{"formula": "non-crystalline In–Ga–Zn oxide with [In]:[Ga]:[Zn] = 3:1:2", "case": "O atom (bonded to 2 In, 1 Ga and 1 Zn; 2.87 Å from the defect) at an O vacancy holding one H (charge +1; as H on metal; the missing O was bonded to 3 In; nearest metals In at 2.0 Å, In at 2.0 Å, In at 2.2 Å, Ga at 3.5 Å and Zn at 3.7 Å)", "xc": "LAK on r2SCAN geometries", "remark": "such values missed their lab check; a learned potential made the glass", "oxygen-17 quadrupolar coupling C_Q [MHz]": 2.67}
{"formula": "periodic (111) heterostructure of alternating SrTiO3 and SrHfO3 perovskite layers", "case": "1 and 1 cation planes in turn, stress-free, space group P21/c, pseudocubic axes a ≤ b ≤ c, single domain at 0 K and fixed strain", "xc": "LDA", "remark": "the same calculation in r2SCAN+rVV10 missed its lab check; omits the quantum motion that keeps real SrTiO3 non-polar", "out-of-plane dielectric constant between fields of ±1 MV/cm": 47.6, "out-of-plane polarisation induced by a field of 1 MV/cm [μC/cm2]": 4.13, "energy stored per unit volume at 1 MV/cm along the layer normal [J/cm³]": 2.06}
{"formula": "gaseous SbH2(OiPr)", "case": "name: dihydrido(isopropoxo)antimony", "xc": "r2SCAN-D4//ωB97X-D3(BJ)", "remark": "not checked against measurements", "vertical ionization energy [eV]": 9.26, "electron affinity (adiabatic) [eV]": 0.29, "anion vertical electron detachment energy (VEDE) [eV]": 1.61}
{"formula": "gas-phase dissociative ionization e⁻ + tBuNHNH2 → CH3C(CH2)(CH3)NHNH2⁺ (rearranged) + H + 2 e⁻", "case": "parent molecule: tert-butylhydrazine", "xc": "r2SCAN-D4//ωB97X-D3(BJ)", "thermodynamic threshold energy at 0 K [eV]": 8.85}
{"formula": "HNEtMe adsorbed on α-cristobalite SiO2(101) with 4.9 single silanols per nm²", "case": "coverage 0.61 per nm², intact", "xc": "r2SCAN+rVV10", "remark": "this method missed its lab check; at best metastable, as a reacted form is lower in r2SCAN+rVV10", "energy of adsorption, negative when adsorption is favorable [eV]": -0.99}
{"formula": "gaseous CH2CCO", "case": "10 Pa in 100 Pa of N2", "xc": "unimolecular rate theory on PBE0-D3(BJ)", "remark": "the same calculation in ωB97M-V missed its lab check on main-group rates; faster routes may be missing", "log10 of an upper bound on the total one-step unimolecular decomposition rate in s⁻¹ at 100 °C": -17.1, "log10 of an upper bound on the total one-step unimolecular decomposition rate in s⁻¹ at 200 °C": -10.7, "log10 of an upper bound on the total one-step unimolecular decomposition rate in s⁻¹ at 300 °C": -6.6, "log10 of an upper bound on the total one-step unimolecular decomposition rate in s⁻¹ at 400 °C": -3.8, "conservative (lower-bound) decomposition temperature, total one-step unimolecular rate of 0.01 s⁻¹ [°C]": 490}
{"formula": "polar orthorhombic (Pca21) ZrO2 with Ce on 12.5% of the cation sites, with the dopants clustered on neighbouring sites", "case": "stress-free, Zr28Ce4O64 cell", "xc": "HSE", "remark": "not checked against measurements", "bulk modulus (Voigt–Reuss–Hill average) [GPa]": 203, "G_VRH [GPa]": 99}
{"formula": "self-trapped holes (a peroxide at charge +2) in amorphous In-Ga-Zn oxide (In:Ga:Zn = 1:1:4)", "case": "on atoms within a few Å of an O site at the top of the valence band, originally bonded to Zn at 1.93 Å, Zn at 1.98 Å, Zn at 2.00 Å, Zn at 2.04 Å", "xc": "HSE", "remark": "a learned potential made the glass; not checked against measurements, and a related check on crystals missed; one site in one model", "charge-state transition level (0/+2) under the CBM [eV]": 1.77, "charge-state transition level (0/+2) referenced to the VBM [eV]": 0.64}
{"formula": "the reaction Al(CH3)3* → Al(CH3)2* + CH3* on Al-terminated θ-CuAl2(001) precovered with 2.2 dmap per nm²", "case": "1.83 nm² cell, dmap: 1-dimethylamino-2-propoxide", "xc": "rev-vdW-DF2", "remark": "the surface itself rearranges; the layer rearranges into a higher form than its reference, and a lower one may exist; getting through the layer probably has a higher barrier", "aluminum-carbon distance in the activated complex (bond being broken) [Å]": 2.52, "ν_imag of the transition state (magnitude, slab frozen) [cm⁻¹]": 110, "net Bader charge on the adsorbate in the activated complex [e]": -0.87, "zero-point energy correction to the forward activation energy [eV]": -0.04}
{"formula": "ZrB2", "sg": "P6/mmm, no. 191", "case": "V_{B}^{×}, removed B referred to the pure element", "xc": "RPBE on rescaled r2SCAN geometries", "remark": "not checked against measurements", "ΔEf [eV]": 3.1}
{"formula": "argon–lutetium neutral-atom pair in isolation", "case": "lowest electronic state found, spin-unrestricted", "xc": "scalar-relativistic r2SCAN", "⟨S²⟩ value at R = 0.7 Å": 0.75, "⟨S²⟩ value at R = 0.8 Å": 0.75, "⟨S²⟩ value at R = 0.9 Å": 0.75, "⟨S²⟩ value at R = 1 Å": 0.80, "⟨S²⟩ value at R = 1.1 Å": 3.77, "⟨S²⟩ value at R = 1.2 Å": 0.75}
{"formula": "monoclinic HfO2", "case": "Ba_{Hf}, net spin 1 μB at charge +1 and 0 μB at charge 0", "xc": "DD-r2SCAN + one-dimensional multiphonon theory with HSE06 coupling", "remark": "the host also self-traps holes; from an extrapolated curve; near or past the s-wave limit, so it only shows fast capture; such values missed their lab check badly, and real capture can be far faster", "direct multiphonon hole capture cross-section at 300 K, charge state 0 [cm²]": 6.8e-14}
{"formula": "t-HfO2(100) (space group P42/nmc) between Si-terminated CoSi2(001) electrodes in short circuit", "case": "8 cation planes thick, clamped to the polar phase's lattice, pseudocubic indices, fourfold axis in the plane along the polar phase's long axis, fluorite-type CoSi2 strained to fit the film, abrupt single-domain model", "xc": "LDA on r2SCAN+rVV10 geometries", "remark": "the same calculation in HSE06 missed its lab check; the electrode is strained by up to 5.6%; the film's middle turned polar", "(φn,top + φn,bottom)/2 [eV]": 1.57, "hole Schottky barrier φp (top and bottom interface average) [eV]": 2.68}
{"formula": "the reaction TiI4* + H* → TiI3* + HI* on Al-terminated Al3Ti(110)", "xc": "r2SCAN+rVV10//rev-vdW-DF2", "remark": "this method puts whole depositions too far uphill; may include the slab's own magnetism", "energy of reaction with all species adsorbed separately [eV]": 1.50}
{"formula": "Si at the fcc Cu Σ13 (320)[001] symmetric tilt boundary", "case": "one solute atom per 0.69 nm²", "xc": "r²SCAN", "remark": "this method missed its lab check", "lowest segregation energy, referenced to a substitutional site in bulk Cu (negative values favour segregation) [eV]": -0.31}
{"formula": "bare monoclinic WO3(001)", "case": "reaction MoO2Cl2 → MoO2Cl* + Cl* (dissociative adsorption), 1.08 nm² cell", "xc": "transition-state theory on HSE06-D3(BJ)//r2SCAN+rVV10", "remark": "r2SCAN+rVV10 missed its lab check on barriers", "log10(k/s⁻¹) from the adsorbed state at 400 °C": 7.8}
{"formula": "beta1-AlCu3", "sg": "Fm-3m, no. 225", "xc": "GGA-PBEsol", "remark": "not checked against measurements; the lattice has imaginary phonons at 295 K in one or more functionals", "total Fermi surface area, summed over both spins [Å⁻²]": 43.0, "mean Fermi velocity vF [×10⁵ m/s]": 12.1, "DOS at EF [states/(eV atom)]": 0.266}
{"formula": "aqueous cleavage of the Si-O bond of Si(OH)2-O in the ring Si(OH)2O(SiH2O)4 (a cluster model of SiO2) by acid hydrolysis with H3O⁺", "case": "3 further explicit waters, etchant at 1 mol/L, associative path", "xc": "ωB97M-V/SMD//B3LYP-D4", "remark": "this method missed its lab check; probably too high, as the hydronium must stay beside the bond", "E_elec(PC) rel. to isolated reactants [kJ/mol]": -24.9}
{"formula": "dissociation of adsorbed cyclo[CH(SiI2)CHCHCHCH] into adsorbed Cp and SiI2 on Si-terminated RhSi(011) (MnP structure, axes b < a < c)", "xc": "r2SCAN+rVV10//rev-vdW-DF2", "remark": "the same calculation in rev-vdW-DF2 missed its lab check", "ETS − EIS, with the adsorbed reactant as initial state [eV]": 1.13}
{"formula": "gaseous Fe(CO)", "case": "name: carbonyliron", "xc": "ωB97M-V//ωB97X-D3(BJ)", "remark": "not checked against measurements; spin-contaminated", "anion vertical electron detachment energy (VEDE) [eV]": 0.83}
{"formula": "amorphous InGaZnO4 surface model (OH coverage = 6.9 nm⁻²)", "case": "band of the O-H stretch of OH bonded to Ga (one mode per cell), 1.2 nm² cell", "xc": "rev-vdW-DF2", "remark": "such values missed their lab check in r2SCAN+rVV10; one small patch, and a learned potential made the glass", "harmonic frequency [cm⁻¹]": 3673}
{"formula": "dangling bond of O3≡Si• type near the SiO2/Si0.75Ge0.25(001) interface (Si0.75Ge0.25 strained to Si)", "case": "3.6 Å into the amorphous SiO2 from interface 2, total charge 0, reaction: Si-H + H2O → Si-OH + H2", "xc": "r²SCAN", "remark": "one path at one site in one model; not checked against measurements", "activation barrier in the forward direction [eV]": 1.51}
{"formula": "m-ZrO2(-111) hydroxylated with 4.5 bridging OH nm⁻²", "case": "reaction O-H* + Ru(tmm)(CO)3 → O-Ru(CO)3(tmm·H)* (Ru(tmm)(CO)3 = tricarbonyl(trimethylenemethane)ruthenium) at a full inhibitor layer of butanal (bound by butanal + H* → C4H9O*; 3.0 per nm²), 1.33 nm² cell, gas at 10 Pa", "xc": "transition-state theory on HSE06-D3(BJ)//r2SCAN+rVV10", "remark": "not checked against measurements; from a constrained structure, not a true saddle; the product can fall back, so it assumes a further step that takes 1 s; the true top may be higher; with estimated vibrations", "log10(r_net / s⁻¹) per site at 150 °C, competing reactions neglected": -25.3, "log10(r_net / s⁻¹) per site at 250 °C, competing reactions neglected": -23.1, "log10(r_net / s⁻¹) per site at 350 °C, competing reactions neglected": -21.5}
{"formula": "[Ti(OH)4(H2O)2](aq) + HSO4⁻(aq) + H⁺(aq) ⇌ [TiO(SO4)(H2O)4](aq) + H2O", "case": "ligand, in any protonation state: sulfate", "xc": "ωB97M-V/C-PCM//B3LYP-D4 with no outer waters and a literature proton hydration energy", "remark": "not checked against measurements, and ωB97M-V/SMD's mean absolute error on binding constants is 8.1 log units", "log K at 25 °C": 4.8}
{"formula": "amorphous Si3N4 with 4.3 NH2 and 4.3 NH per nm²", "case": "reaction SiMe3(NHSiMe3) → hmds* + H* (by N-H scission, opening one of the surface's Si-N bonds; SiMe3(NHSiMe3) = hexamethyldisilazane), 1.16 nm² cell", "xc": "r2SCAN+rVV10", "remark": "this method missed its lab check on barriers; its edge-sharing tetrahedra may be unusually reactive; one patch of a glass that a learned potential made; the saddle covers only part of the step; the slab has a lower form", "activation barrier from the adsorbed state [eV]": 1.97, "saddle-point energy relative to the isolated reactants [eV]": 1.16}
{"formula": "hydrogen-passivated Si0.5Ge0.5(100)-2×1 surface (one H on each dimer atom)", "case": "reacted acetic acid (turned into C2H5O2 (with H from the slab, on Si)), coverage 0.82 per nm²", "xc": "r2SCAN on r2SCAN+rVV10 geometries", "remark": "one random arrangement of the alloy; other products may be lower", "adsorption-induced vacuum level shift ΔE_vac (relative to the surface without adsorbate) [eV]": -0.34}
{"formula": "gaseous Ru(Me-amd)2(CO)⁻", "case": "doublet, rearranged, anion of: carbonylbis(N,N'-dimethylacetamidinato)ruthenium", "xc": "ωB97X-D3(BJ)", "ZPVE [eV]": 7.389}
{"formula": "hydroxylated α-Al2O3 (0001) facet with bridge-bonded OH at a surface concentration of 15.3/nm²", "case": "C atom (in C7H9Ru; bonded to 3 C and Ru) of the adsorbed product of the step O-H* + Ru(EtCp)2 → O-Ru(EtCp)* + EtCpH, coverage 0.73 per nm²", "xc": "PBEsol ΔSCF on r2SCAN+rVV10 geometries", "remark": "not checked against measurements; the product may have lower forms", "core-level C 1s binding-energy shift (relative to C bonded to 3 C and Ru in gaseous Ru(EtCp)2) [eV]": -1.20}
{"formula": "Ti3AlC(001)/a-HfO2/Ti3AlC(001) stack", "case": "O atom (bonded to 1 Al at 1.87 Å and 2 Hf at 2.10 to 2.11 Å; bonded to the added Al; 2.0 Å into the amorphous HfO2 from the electrode's outer plane) at Al on Ti's site (in the electrode's outer plane) in a stack", "xc": "PBEsol ΔSCF on r2SCAN geometries", "remark": "atoms' shifts narrowly missed their lab check; one small model of the interface; the stack's own moments are left out; the shift's zero is unsure by a few tenths of an eV", "O 1s BE shift (reference: mean peak position in defect-free amorphous HfO2, 3–5.5 Å from the metal) [eV]": -0.02, "initial-state O 1s binding-energy shift with respect to the mean peak position 3–5.5 Å from the metal in amorphous HfO2 without the defect [eV]": 0.13, "core-hole screening contribution to the O 1s binding energy shift, referenced to the average over sites 3–5.5 Å from the metal in defect-free a-HfO2 [eV]": -0.15}
{"formula": "ionizing collision of an electron with a free WCl6 molecule producing WCl5 + Cl⁺ + 2e", "xc": "PBE0-D3(BJ)//ωB97X-D3(BJ)", "remark": "not checked against measurements", "thermodynamic threshold energy at 0 K [eV]": 15.15}
{"formula": "a shorted capacitor of wurtzite Al0.67Sc0.33N (0001) between Al(111) electrodes", "case": "8 cation planes thick, ordered alloy with zigzag chains of the rarer cation, fcc Al strained to fit the film, abrupt single-domain model, with 1/3 O added for each outermost cation at its top interface", "xc": "PBEsol on r2SCAN+rVV10 geometries", "remark": "not checked against measurements; an electrode reconstructed", "polarisation-induced change in mean electron barrier Δφn (both interfaces, up state minus down state) [eV]": -0.52, "areal energy difference ΔE/A (polarised up minus polarised down) [J m⁻²]": -0.23}
{"formula": "pseudomorphic Ta overlayer on Re(0001)", "xc": "r2SCAN+rVV10", "minimum principal in-plane strain of the film relative to its bulk bcc (110) plane (tension positive) [%]": -16.5, "algebraically larger principal epitaxial strain, with the film's own bcc (110) as the unstrained reference (tensile positive) [%]": 2.3, "biaxial misfit strain relative to fcc (111) at equal atomic volume (tensile positive) [%]": -6.2}